Relaxed structures from a DFT study of Zn on Al's site at the Al core of the 30° Shockley partial in AlP (F-43m)

They can include metastable forms and reference structures, such as a clean host or a free molecule. Learned potentials proposed many of the starting structures, and made any amorphous part.

The defect in the dipole's cell (Al287P288Zn, charge +1), relaxed in r2SCAN:
576
Lattice="20.7067 -18.9869 0.9243 19.6401 18.9869 -0.847 0 0 15.4947" pbc="T T T"
P 12.065 9.082 -0.364
Al 27.742 9.869 -0.303
P 16.599 5.922 -0.198
P 23.321 5.914 -0.164
Al 18.839 6.706 -0.165
Al 25.545 6.707 -0.22
P 18.813 9.075 -0.184
P 25.519 9.072 -0.226
Al 14.317 9.872 -0.249
Al 21.049 9.861 -0.178
P 14.338 12.245 -0.23
Al 16.585 13.031 -0.157
Al 23.283 13.018 -0.176
P 21.161 2.753 -0.081
Al 23.384 3.546 -0.105
Al 16.666 3.557 -0.13
P 21.053 12.231 -0.148
P 16.649 15.404 -0.074
P 23.308 15.389 -0.105
Al 18.898 16.2 -0.052
Al 14.694 0.403 0.041
Al 21.289 0.386 0.043
P 12.532 -0.445 0.127
Al 25.957 -2.777 0.227
P 30.548 -3.484 0.347
Al 12.556 -2.819 0.272
P 28.291 -6.716 0.37
Al 10.36 -6.077 0.446
Al 30.531 -5.859 0.452
P 10.397 -3.753 0.451
P 8.102 -6.763 0.571
Al 5.881 -2.795 0.679
Zn 32.832 -2.818 0.746
P 5.93 -0.412 0.812
Al 3.772 0.426 0.915
P 39.798 -0.408 1.02
P 33.104 -0.422 1.087
Al 37.578 0.39 1.075
P 4.087 2.782 1.154
Al 6.363 3.551 1.221
P 6.42 5.922 1.323
Al 33.37 3.645 1.378
P 33.36 5.996 1.441
Al 31.14 0.644 1.459
Al 8.682 6.685 1.499
Al 10.943 9.903 1.55
P 9.252 -0.593 1.611
P 11.03 2.714 1.607
P 31.124 2.937 1.585
P 13.215 5.917 1.648
Al 28.883 6.76 1.606
P 28.873 9.115 1.621
Al 13.269 3.547 1.723
P 26.672 5.936 1.715
Al 15.462 6.707 1.726
P 15.447 9.078 1.699
Al 24.399 9.859 1.718
P 24.396 12.226 1.745
P 17.797 2.759 1.829
P 24.507 2.755 1.839
Al 20.03 3.547 1.842
Al 26.71 3.571 1.761
P 19.965 5.915 1.779
Al 22.196 6.704 1.77
P 22.169 9.072 1.756
Al 17.69 9.865 1.751
P 17.707 12.237 1.779
Al 19.945 13.026 1.798
P 20.001 15.4 1.876
Al 22.236 16.203 1.857
P 15.723 -0.399 2.031
P 22.438 -0.408 1.985
P 29.14 -0.387 1.974
Al 11.358 0.385 1.981
Al 17.945 0.395 1.987
Al 24.659 0.388 1.963
P 18.094 -16.218 2.114
Al 20.33 -15.417 2.08
P 20.332 -3.559 2.107
Al 15.853 -2.767 2.134
Al 22.567 -2.776 2.114
P 20.394 -13.043 2.16
Al 22.636 -12.254 2.171
Al 15.955 -12.224 2.213
P 15.946 -9.86 2.244
P 22.659 -9.88 2.2
Al 18.181 -9.079 2.201
Al 24.904 -9.095 2.244
P 18.155 -6.711 2.187
P 24.899 -6.718 2.219
Al 20.39 -5.928 2.172
P 13.635 -3.571 2.23
P 27.111 -3.546 2.205
Al 29.377 -2.779 2.223
Al 13.677 -5.941 2.267
Al 27.147 -5.929 2.282
Al 9.224 -2.897 2.302
P 29.41 -9.913 2.381
Al 11.47 -9.104 2.374
P 11.456 -6.745 2.407
P 31.668 -6.694 2.419
Al 6.981 -5.979 2.516
Al 33.929 -5.916 2.625
P 6.999 -3.615 2.566
Al 7.241 0.395 2.621
P 33.98 -3.559 2.7
Al 36.223 -2.803 2.797
P 2.745 -0.408 2.863
Al 0.534 0.401 2.913
P 36.415 -0.412 2.985
Al 34.225 0.449 3.014
P 7.543 2.716 3.142
P 34.404 2.806 3.305
Al 32.25 6.752 3.403
Al 9.825 3.461 3.48
Al 29.98 3.661 3.542
P 9.819 5.854 3.463
P 30.008 6.003 3.533
P 12.066 9.078 3.509
Al 12.064 6.692 3.563
P 25.524 9.085 3.646
Al 14.317 9.866 3.626
Al 27.748 9.888 3.565
P 14.338 12.241 3.644
P 14.406 2.753 3.698
P 27.817 2.786 3.712
Al 16.655 3.543 3.748
P 16.594 5.912 3.677
P 23.323 5.919 3.707
Al 18.836 6.702 3.71
Al 25.545 6.719 3.654
P 18.816 9.072 3.69
Al 21.053 9.863 3.696
P 21.066 12.236 3.724
Al 16.585 13.027 3.717
Al 23.299 13.029 3.697
P 21.161 2.755 3.788
Al 23.38 3.552 3.766
P 16.649 15.402 3.802
P 23.358 15.406 3.766
Al 18.893 16.198 3.824
P 19.089 -0.405 3.917
P 25.778 -0.41 3.928
Al 14.539 0.394 3.934
Al 21.304 0.388 3.904
Al 27.969 0.433 3.876
P 21.433 -16.212 4.012
Al 23.681 -15.415 4.023
Al 19.205 -2.773 4.036
P 12.279 -0.409 4.047
Al 17.003 -15.404 4.064
P 17.045 -13.032 4.14
P 23.751 -13.043 4.111
Al 19.283 -12.244 4.104
P 19.293 -9.873 4.136
Al 21.533 -9.088 4.134
P 21.516 -6.716 4.117
Al 17.035 -5.932 4.126
Al 23.759 -5.937 4.142
P 16.981 -3.564 4.066
P 23.704 -3.563 4.073
Al 25.946 -2.782 4.108
Al 26.002 -12.26 4.175
P 26.034 -9.882 4.193
Al 14.83 -9.088 4.193
P 14.807 -6.724 4.187
P 28.295 -6.707 4.246
P 30.562 -3.485 4.246
Al 12.492 -2.774 4.151
P 12.602 -9.884 4.279
Al 28.286 -9.097 4.294
Al 10.306 -5.916 4.328
Al 30.546 -5.89 4.329
P 10.258 -3.51 4.339
P 8.095 -6.736 4.442
Al 5.957 -2.792 4.547
Al 32.858 -2.801 4.615
P 6.225 -0.416 4.638
Al 3.958 0.393 4.761
P 33.078 -0.4 4.948
P 39.733 -0.409 4.893
Al 37.52 0.4 4.943
P 4.119 2.763 5.019
Al 6.383 3.54 5.078
P 6.429 5.915 5.185
Al 33.364 3.644 5.277
P 33.355 5.994 5.331
Al 8.686 6.684 5.366
Al 10.945 9.893 5.425
Al 31.105 0.637 5.481
P 10.985 2.683 5.507
P 31.118 2.93 5.474
P 13.203 5.898 5.526
Al 28.875 6.768 5.48
P 28.869 9.121 5.485
Al 13.246 3.522 5.606
Al 26.693 3.577 5.649
P 26.665 5.94 5.587
Al 15.456 6.694 5.6
Al 22.198 6.701 5.645
P 15.446 9.067 5.571
P 22.17 9.068 5.63
Al 17.691 9.859 5.623
Al 24.399 9.854 5.593
P 17.711 12.232 5.649
P 24.392 12.22 5.623
P 17.803 2.757 5.699
P 24.492 2.756 5.711
Al 20.035 3.546 5.716
P 19.967 5.913 5.652
Al 19.95 13.025 5.667
P 20.01 15.4 5.74
Al 22.244 16.208 5.716
P 15.741 -0.406 5.841
Al 17.957 0.393 5.829
Al 24.62 0.389 5.84
P 22.409 -0.412 5.859
P 29.097 -0.402 5.854
P 18.079 -16.215 5.989
Al 20.32 -15.414 5.955
P 20.388 -13.042 6.035
Al 22.63 -12.249 6.045
Al 20.386 -5.932 6.049
P 20.325 -3.562 5.987
Al 15.853 -2.773 5.99
Al 22.558 -2.779 5.992
Al 15.951 -12.227 6.094
P 15.943 -9.863 6.125
P 22.655 -9.877 6.074
Al 18.178 -9.082 6.078
Al 24.903 -9.095 6.12
P 18.151 -6.713 6.067
P 24.897 -6.719 6.094
Al 13.68 -5.947 6.123
P 13.636 -3.58 6.061
P 27.108 -3.552 6.08
Al 29.364 -2.78 6.137
Al 11.238 0.375 6.066
Al 11.469 -9.109 6.215
P 11.457 -6.751 6.211
Al 27.145 -5.935 6.163
P 29.41 -9.914 6.253
P 31.667 -6.702 6.302
Al 6.977 -5.99 6.402
Al 9.197 -2.892 6.403
Al 33.926 -5.935 6.495
P 6.977 -3.63 6.479
P 33.963 -3.549 6.591
Al 36.239 -2.789 6.667
P 2.765 -0.399 6.663
Al 0.545 0.402 6.736
Al 7.119 0.417 6.71
P 36.394 -0.408 6.87
Al 34.19 0.424 6.977
P 7.505 2.752 7.038
P 9.207 -0.584 7.082
P 34.392 2.789 7.192
P 9.812 5.868 7.339
Al 32.235 6.772 7.288
Al 9.802 3.48 7.368
Al 29.972 3.672 7.439
P 29.995 6.018 7.401
Al 12.062 6.693 7.438
P 12.067 9.079 7.385
Al 27.741 9.869 7.441
P 16.602 5.918 7.549
Al 25.543 6.708 7.536
P 25.518 9.073 7.522
Al 14.319 9.865 7.495
P 14.344 12.244 7.51
P 14.431 2.756 7.568
P 27.807 2.784 7.577
Al 16.669 3.553 7.618
P 23.32 5.913 7.584
Al 18.841 6.703 7.583
P 18.816 9.072 7.563
Al 21.052 9.859 7.57
P 21.056 12.229 7.599
Al 16.595 13.026 7.587
Al 23.286 13.017 7.571
P 23.311 15.388 7.641
Al 27.92 0.424 7.748
P 21.158 2.751 7.667
Al 23.381 3.546 7.651
P 16.658 15.401 7.667
Al 18.909 16.203 7.691
P 19.057 -0.402 7.798
P 25.732 -0.411 7.785
Al 14.696 0.402 7.789
Al 21.284 0.384 7.787
P 21.437 -16.213 7.875
Al 16.989 -15.412 7.945
Al 23.688 -15.418 7.883
P 16.961 -3.557 7.941
P 23.7 -3.567 7.945
Al 19.19 -2.77 7.91
P 12.534 -0.445 7.875
P 17.041 -13.04 8.017
P 23.753 -13.046 7.975
Al 26.007 -12.27 8.043
Al 19.278 -12.249 7.981
P 19.292 -9.878 8.01
Al 21.531 -9.092 8.009
P 21.514 -6.721 7.991
Al 17.024 -5.926 8.002
Al 23.755 -5.939 8.017
Al 12.557 -2.819 8.019
Al 25.939 -2.777 7.986
P 26.034 -9.891 8.065
Al 14.819 -9.08 8.07
P 14.791 -6.712 8.064
P 28.293 -6.713 8.123
P 30.559 -3.49 8.133
P 12.582 -9.853 8.156
Al 28.286 -9.103 8.169
Al 10.36 -6.077 8.194
Al 30.543 -5.892 8.214
P 10.397 -3.753 8.198
P 8.102 -6.763 8.315
Al 5.884 -2.795 8.426
Al 32.833 -2.734 8.525
P 5.931 -0.412 8.557
Al 3.773 0.427 8.659
P 39.789 -0.405 8.751
Al 37.567 0.394 8.805
P 32.977 -0.359 8.865
P 4.088 2.781 8.901
Al 6.364 3.55 8.968
P 6.42 5.922 9.071
Al 33.314 3.626 9.158
P 33.352 5.984 9.197
Al 8.682 6.683 9.247
P 31.085 2.922 9.327
Al 10.944 9.892 9.303
P 9.253 -0.593 9.358
P 11.03 2.713 9.355
P 13.215 5.915 9.396
Al 28.877 6.771 9.36
P 15.45 9.073 9.441
P 28.869 9.124 9.365
Al 13.27 3.546 9.47
Al 26.72 3.561 9.54
P 19.966 5.913 9.529
P 26.671 5.93 9.465
Al 15.464 6.703 9.471
Al 22.199 6.702 9.522
P 22.171 9.07 9.505
Al 17.693 9.862 9.497
Al 24.4 9.858 9.468
P 17.71 12.235 9.524
P 24.397 12.226 9.493
Al 19.949 13.026 9.544
P 17.799 2.758 9.578
P 24.508 2.755 9.593
Al 20.032 3.545 9.594
P 20.005 15.4 9.62
Al 22.24 16.203 9.603
P 22.418 -0.411 9.734
P 29.001 -0.429 9.653
Al 11.359 0.385 9.729
Al 17.949 0.394 9.737
Al 24.633 0.387 9.724
Al 20.325 -15.418 9.825
P 15.726 -0.399 9.779
P 18.087 -16.218 9.858
P 20.39 -13.046 9.907
Al 22.633 -12.258 9.918
P 22.654 -9.885 9.947
Al 18.176 -9.084 9.949
P 18.151 -6.715 9.935
Al 20.386 -5.932 9.92
P 20.324 -3.563 9.854
Al 15.853 -2.767 9.882
Al 22.557 -2.779 9.863
Al 31.057 0.645 9.92
Al 15.943 -12.231 9.966
P 15.942 -9.866 9.993
Al 24.9 -9.102 9.992
P 24.89 -6.728 9.967
Al 13.677 -5.94 10.015
Al 27.136 -5.941 10.039
P 13.636 -3.57 9.978
P 27.091 -3.567 9.952
Al 9.225 -2.898 10.049
Al 29.334 -2.757 10.004
P 29.409 -9.915 10.13
Al 11.468 -9.101 10.124
P 11.455 -6.742 10.155
P 31.67 -6.703 10.178
Al 6.982 -5.98 10.263
P 6.999 -3.616 10.314
Al 33.931 -5.941 10.365
P 33.981 -3.563 10.436
Al 7.24 0.395 10.369
Al 36.252 -2.79 10.537
P 2.743 -0.407 10.604
P 36.455 -0.415 10.722
Al 0.531 0.402 10.651
Al 34.24 0.37 10.807
P 7.543 2.715 10.89
P 34.393 2.76 11.048
Al 9.825 3.46 11.227
P 9.819 5.853 11.211
Al 32.24 6.757 11.155
Al 30.029 3.684 11.305
P 29.996 6.031 11.283
Al 12.064 6.689 11.312
P 12.066 9.075 11.26
Al 27.749 9.888 11.316
P 14.407 2.753 11.446
P 16.594 5.913 11.425
Al 25.55 6.716 11.406
P 18.815 9.074 11.438
P 25.526 9.083 11.395
Al 14.319 9.861 11.366
Al 21.052 9.864 11.444
P 14.342 12.232 11.381
Al 23.298 13.03 11.445
P 21.166 2.754 11.541
P 27.858 2.758 11.458
Al 16.656 3.544 11.496
Al 23.388 3.548 11.522
P 23.326 5.917 11.458
Al 18.836 6.702 11.458
P 21.065 12.238 11.473
Al 16.587 13.026 11.461
P 16.653 15.399 11.544
P 23.356 15.408 11.514
Al 27.969 0.373 11.628
Al 18.895 16.198 11.567
P 19.093 -0.405 11.67
P 25.75 -0.412 11.681
Al 14.541 0.394 11.682
Al 21.309 0.388 11.664
P 21.432 -16.212 11.754
Al 16.979 -15.42 11.81
Al 23.68 -15.416 11.769
P 16.981 -3.563 11.814
P 23.694 -3.569 11.818
Al 19.205 -2.772 11.785
P 12.28 -0.408 11.795
P 17.041 -13.044 11.886
P 23.752 -13.044 11.857
Al 19.277 -12.251 11.852
Al 26.002 -12.259 11.923
P 19.29 -9.878 11.883
P 26.035 -9.882 11.941
Al 14.83 -9.086 11.942
Al 21.529 -9.093 11.881
P 14.808 -6.722 11.935
P 21.511 -6.721 11.864
Al 17.035 -5.931 11.874
Al 23.753 -5.94 11.89
Al 12.493 -2.773 11.898
Al 25.931 -2.778 11.857
P 12.603 -9.878 12.027
Al 28.287 -9.094 12.045
P 28.299 -6.705 11.994
P 30.574 -3.464 11.989
Al 10.306 -5.914 12.076
Al 30.548 -5.869 12.086
P 10.258 -3.509 12.087
P 8.095 -6.735 12.191
Al 5.956 -2.793 12.295
Al 32.885 -2.779 12.4
P 6.221 -0.416 12.385
Al 3.953 0.393 12.508
Al 31.137 0.637 12.534
P 39.752 -0.411 12.637
Al 37.543 0.394 12.695
P 33.203 -0.434 12.776
P 4.117 2.762 12.766
Al 6.381 3.539 12.825
P 6.428 5.914 12.933
Al 33.349 3.635 13.01
P 33.364 5.992 13.07
Al 8.685 6.684 13.113
P 31.142 2.901 13.215
Al 28.878 6.773 13.23
P 28.869 9.126 13.24
Al 10.942 9.901 13.172
P 10.985 2.683 13.255
P 13.203 5.898 13.274
P 26.673 5.93 13.335
Al 15.454 6.698 13.347
P 15.443 9.071 13.318
Al 24.398 9.855 13.34
P 17.803 2.759 13.448
Al 13.245 3.522 13.354
Al 26.725 3.559 13.377
P 19.967 5.915 13.401
Al 22.199 6.702 13.392
P 22.169 9.07 13.378
Al 17.687 9.862 13.371
P 17.706 12.235 13.398
P 24.391 12.222 13.371
Al 19.945 13.027 13.415
P 24.512 2.754 13.464
Al 20.035 3.547 13.464
P 20.003 15.401 13.489
Al 22.239 16.208 13.465
P 15.742 -0.405 13.59
P 22.425 -0.409 13.622
P 29.206 -0.364 13.565
Al 17.958 0.394 13.58
Al 24.643 0.386 13.603
P 18.083 -16.217 13.729
Al 20.32 -15.415 13.699
P 20.328 -3.56 13.736
Al 15.854 -2.772 13.738
Al 22.562 -2.778 13.74
P 20.389 -13.042 13.78
Al 15.953 -12.226 13.837
Al 22.63 -12.248 13.792
P 22.656 -9.876 13.82
Al 18.18 -9.08 13.825
P 18.153 -6.712 13.815
P 24.899 -6.717 13.839
Al 20.388 -5.93 13.797
P 13.637 -3.578 13.809
P 27.111 -3.544 13.81
Al 11.236 0.375 13.813
P 15.947 -9.861 13.872
Al 24.903 -9.093 13.867
Al 13.681 -5.946 13.871
Al 27.146 -5.924 13.908
Al 29.366 -2.734 13.878
P 29.41 -9.915 14
Al 11.469 -9.106 13.962
P 11.458 -6.748 13.959
P 31.67 -6.699 14.048
Al 6.976 -5.99 14.152
Al 33.936 -5.93 14.234
P 6.976 -3.63 14.228
Al 9.196 -2.892 14.151
P 33.983 -3.586 14.318
Al 36.221 -2.802 14.41
P 2.765 -0.399 14.414
Al 0.545 0.4 14.49
Al 7.116 0.417 14.457
P 36.459 -0.422 14.631
Al 34.269 0.421 14.709
P 9.205 -0.584 14.829
P 7.504 2.752 14.786
P 34.42 2.794 14.919
Al 32.243 6.775 15.018
Al 9.801 3.48 15.115
Al 30.008 3.662 15.13
P 9.811 5.868 15.086
P 30.007 6.012 15.149
Al 12.06 6.697 15.185
P 14.43 2.757 15.316
P 27.839 2.786 15.327
P 19.061 -0.4 15.548
P 25.808 -0.405 15.545
Al 28.015 0.425 15.451
P 21.436 -16.214 15.622
Al 23.686 -15.418 15.63
Al 17.005 -15.406 15.687
P 23.753 -13.046 15.722
Al 19.285 -12.244 15.727
P 21.52 -6.716 15.738
Al 17.026 -5.924 15.749
P 16.964 -3.555 15.689
P 23.713 -3.56 15.692
Al 19.194 -2.768 15.659
P 17.052 -13.034 15.761
Al 26.006 -12.271 15.79
P 19.298 -9.873 15.757
P 26.033 -9.892 15.812
Al 14.822 -9.077 15.814
Al 21.536 -9.087 15.756
P 14.793 -6.71 15.811
Al 23.762 -5.933 15.762
P 12.586 -9.851 15.9
Al 28.282 -9.101 15.915
